DFT results

BaNd2In2O7 (space group P42/mnm) by DFT-HSE06 -> heat of formation -2.58 eV/atom
Ag2Pd2O7 (space group Imma) by DFT-r2SCAN -> heat of formation -0.22 eV/atom
CuMg30AlTi8N32 (space group No. 1) by r²SCANh -> heat of formation -1.16 eV/atom
Ge4Re3Te3 (space group No. 229) by r²SCAN+rVV10 -> heat of formation 0.10 eV/atom
Na12V4O15(O2) (space group P1) by DFT-r2SCAN -> heat of formation -2.25 eV/atom
RuSi (space group No. 63) by r²SCAN+rVV10 -> heat of formation -0.51 eV/atom; vs lab value: RuSi (phase not stated): formation enthalpy = -84.5 kJ/mol (298 K)
RbMnZnAs2 (space group No. 66) by DFT-r2SCAN -> heat of formation -0.53 eV/atom
inverse perovskite Ba3GeO (space group No. 62) by r²SCANh -> heat of formation -1.52 eV/atom
Cs16Ag8Bi7IBr48 (space group I4/m) by HSEsol -> heat of formation -1.19 eV/atom
CsHfReN4 (space group No. 166) by r²SCAN+rVV10 -> heat of formation -0.81 eV/atom
high-temperature LaBO3 by r²SCAN+rVV10 -> heat of formation -3.37 eV/atom
MgInI3 (space group No. 63) by DFT-r2SCAN -> heat of formation -0.93 eV/atom
YCu8 (space group Immm) by DFT-r2SCAN -> heat of formation -0.12 eV/atom
Cu2Mn2Mo3O12 (space group P212121) by r²SCAN+U -> heat of formation -1.76 eV/atom
Ba3PtZrSe4S2 (space group No. 9) by DFT-r2SCAN -> heat of formation -1.85 eV/atom
B1 ScN by DFT-r2SCAN -> heat of formation -2.18 eV/atom; vs lab value: formation enthalpy = -313.8 kJ/mol (298.15 K)
RbMoReO7 (space group No. 36) by r²SCAN+U+rVV10 -> heat of formation -1.98 eV/atom
Pb35Bi2Ti11O72 (space group No. 6) by r²SCAN+rVV10 -> heat of formation -1.70 eV/atom
IrPd2BiSbTe (space group No. 62) by DFT-PBEsol -> heat of formation -0.28 eV/atom
Ba3SnSi3Se (space group No. 62) by r²SCAN+rVV10 -> heat of formation -0.95 eV/atom
Ru4Ta5O18 (space group No. 136) by DFT-r2SCAN -> heat of formation -2.35 eV/atom
Cs5BiTaO3 (space group No. 36) by r²SCAN+rVV10 -> heat of formation -1.55 eV/atom
CaBe3O4 (space group No. 31) by DFT-r2SCAN -> heat of formation -2.98 eV/atom
Ca2PbTiSi2O10 (space group No. 2) by DFT-r2SCAN -> heat of formation -2.85 eV/atom